* Zn4Pt4Mg5 (space group No. 2): AM05 density of states within about 0.4 eV of the Fermi energy 0.290 states/eV per atom